r2SCAN meta-GGA gives In diffusion along the Σ11 [1-10] symmetric tilt boundary with a (113) boundary plane in fcc Rh (remark: this method missed its lab check) an activation energy including any defect formation (along [1-10]) of 2.45 eV, an activation energy including any defect formation (along [33-2]) of 3.17 eV, an activation energy in the easiest direction minus the bulk's of -0.98 eV and an activation energy in the easiest direction minus the bulk's, plus the segregation energy of -1.33 eV.
RPBE predicts that antimony diffusion along the (11-22)[1-100] symmetric tilt grain boundary in hexagonal close-packed ruthenium (remark: the same calculation in r2SCAN missed its lab check) has an activation energy including any defect formation (along [1-100]) of 3.63 eV, an activation energy including any defect formation (along [11-2-3]) of 3.29 eV, an activation energy in the easiest direction minus the bulk's of -1.11 eV and an activation energy in the easiest direction minus the bulk's, plus the segregation energy of -1.61 eV.
RPBE gives Pd diffusion along the Σ11 [1-10] symmetric tilt boundary with a (113) boundary plane in fcc Cu (remark: the same calculation in r2SCAN missed its lab check) an activation energy including any defect formation (along [1-10]) of 1.20 eV, an activation energy including any defect formation (along [33-2]) of 1.60 eV, an activation energy in the easiest direction minus the bulk's of -0.62 eV and an activation energy in the easiest direction minus the bulk's, plus the segregation energy of -0.72 eV.
r2SCAN meta-GGA gives Ru transport along the Σ7 symmetric tilt grain boundary of fcc Ir (boundary plane (321), tilt axis [-111]) (remark: this method missed its lab check) an activation energy including any defect formation (along [-111]) of 2.93 eV and an activation energy including any defect formation (along [1-45]) of 2.95 eV.